Simulation summary

We ran DFT-PBE on HfTiGe₂Si₂(1 1 0) surface (F222) (10.9 Å thick) and found that its surface energy γ is 1.84 J/m^2. When Si₄CGe₃ (Amm2) is calculated with DFT-PBEsol, the unit-cell parameter a is 3.693 Å, the unit-cell edge length b is 7.539 Å and the unit-cell parameter c is 10.59 Å. When Ag incorporated on the Sn sublattice (Ag_{Sn}) in SnGe₂O₆ (C2) (sublattice concentration 1/4) is calculated with r²SCAN+D3(BJ)-ATM, the energy of substitution is 7.86 eV. When In₃Al₂As₄Sb (R3m) is calculated with PET-OMat-S (machine-learned potential), the shear modulus (VRH average) is 26.12 GPa, the Hill-averaged Young's modulus is 66.73 GPa, the elastic tensor component C11 is 86.10 GPa, the elastic tensor component C12 is 31.51 GPa, the elastic tensor component C13 is 28.76 GPa and the elastic tensor component C33 is 99.99 GPa. When LiGaSe₂ (lithium gallium selenide) (P4̄m2) is calculated with DFT-PBEsol, the unit-cell parameter a is 3.903 Å, the unit-cell parameter c is 6.041 Å, the D_calc is 4.233 g/cm3, the ⟨dNN⟩ is 2.451 Å and the average distance between Se and its 4 nearest neighbours is 2.468 Å. In the lab, LiGaSe2 (Pna21) shows a density of 4.24 g/cm³ (single crystal, calculated from X-ray cell). We ran DFT-PBE on IrCo₄(1 0 0) surface (C2/m) (10.9 Å thick) and found that its workfunction is 4.58 eV. When PbCaH₄(1 0 0) surface (Pmn2₁) (9.0 Å thick) is calculated with DFT-PBEsol, the distance between the top and bottom atomic planes of the slab is 9.520 Å and the smallest interatomic separation is 2.005 Å. When CaInAl₂As(112̄0) surface (P3m1) (4.4 Å thick) is calculated with DFT-PBE, the surface energy γ is 0.46 J/m^2. We ran DFT-PBE on HfWN₂(112̄0) surface (P6̄m2) (7.3 Å thick) (remark: doubtful: it includes the strain energy of another functional's geometry) and found that its surface energy γ is 2.43 J/m^2. When a neutral S-site vacancy (V_{S}) in a sheet of HfS₂ (hafnium disulfide) (36-atom supercell) is calculated with DFT-PBEsol (remark: doubtful), the M_tot per cell is 0.467 μB and the highest spin magnetic moment among all atomic sites is 0.026 μB. We ran PBE+D3(BJ) on Bi incorporated on the Se sublattice (Bi_{Se}) (next to 3 Sn) in SnZnSe₂ (R3m) (sublattice concentration 1/14) and found that its unit-cell parameter a is 3.989 Å, its unit-cell parameter c is 23.50 Å, its mean distance between the dopant and its 3 nearest neighbours is 2.946 Å and its change in cell volume per atom is 0.513 %. When a neutral As-site vacancy (V_{As}) (next to 1 Ga and 3 In) in CuPt-ordered InGaAs₂ (28-atom supercell, elemental reference states) is calculated with DFT-PBE (remark: doubtful: it includes the strain energy of another functional's geometry), the defect formation energy is 1.62 eV. We ran DFT-r2SCAN on the (110) surface of zinc-blende GaBi (F-43m) (11.2 Å film) and found that its ionization energy is 4.16 eV. When a sheet of α-SnO (P4/nmm) (4 layers) is calculated with DFT (LDA), the conduction band minimum below the vacuum level is 4.17 eV. As measured, SnO (P4/nmm) has an electron affinity of 3.8 eV (printed film about 4 nm thick, UPS). When Al incorporated on the C sublattice (Al_{C}) in CaZnC₂O₆ (R3̄) (sublattice concentration 1/8) is calculated with PW91 (remark: doubtful: it includes the strain energy of another functional's geometry), the energy of substitution is -0.08 eV. We ran DFT (LDA) on Hg2STe (R3m) and found that its mean atomic volume is 28.8 Å³/atom. When the (0 1 0) surface of Pb₂O₃ (lead sesquioxide) (Cmcm) (5.5 Å thick) is calculated with DFT-PBEsol, the conduction band minimum below the vacuum level is 3.87 eV. We ran r²SCAN+SOC on a neutral H interstitial (Hᵢ) in MoIr (R3̄m) (supercell size: 32 atoms, chemical potential limit: Ir-rich) (remark: doubtful: it includes the strain energy of another functional's geometry) and found that its defect formation energy is 0.57 eV. When a (101̄1) slab of Te (tellurium) (around 15 angstroms thick, outermost tellurium swapped out for selenium) is calculated with DFT-PBE, the average DOS within approximately ±0.2 eV of the Fermi level is 0.506 states/eV per atom. We ran DFT-r2SCAN on a sheet of PbSnO2 (P4mm) (1 layer) (remark: doubtful) and found that its conduction band minimum below the vacuum level is 2.98 eV. When a neutral Fe vacancy (next to 8 Fe) in MnFe3 (P4/mmm) (32-atom cell) is calculated with DFT-PBEsol, the average DOS within approximately ±0.4 eV of the Fermi level is 1.313 states/eV per atom, the DOS spin polarization near EF is 39.95 %, the M_tot per cell is 55.07 μB and the highest spin magnetic moment among all atomic sites is 2.018 μB. When FeB-type lanthanum monosilicide(0 1 0) surface (Pnma) (5.9 Å thick) is calculated with PET-OMAD-S (machine-learned potential), the surface energy γ is 0.87 J/m^2. When TaMoN₂(112̄0) surface (P6₃/mmc) (4.4 Å thick) is calculated with rev-vdW-DF2 (remark: doubtful: it includes the strain energy of another functional's geometry), the surface energy γ is 3.11 J/m^2. When vacancy-ordered double perovskite cesium hexabromoplatinate(1 1 0) surface (Fm3̄m) (11.3 Å thick) is calculated with DFT-PBEsol, the conduction band minimum below the vacuum level is 4.97 eV.